Calculated properties

With RPBE, we obtain for PtAl2 in No. 225 (cubic fluorite phase, isotropic in-plane tensile strain in (100), stress-free along the normal) an average in-plane true stress at 0.8% biaxial strain of 1.09 GPa, an average in-plane true stress at 2% biaxial strain of 2.76 GPa, an average in-plane true stress at 4% biaxial strain of 5.76 GPa, an average in-plane true stress at 6% biaxial strain of 8.72 GPa, an average in-plane true stress at 8% biaxial strain of 11.3 GPa and an average in-plane true stress at 10% biaxial strain of 13.6 GPa.
Calculations on TaAl3 in I4/mmm (D022 structure, in biaxial tension in (001), equal strains in the plane, free along its normal) with r2SCAN yield an average in-plane true stress at 12% biaxial strain of 22.5 GPa, an average in-plane true stress at 14% biaxial strain of 23.3 GPa, an average in-plane true stress at 15% biaxial strain of 22.8 GPa and an average in-plane true stress at 16% biaxial strain of 22.1 GPa.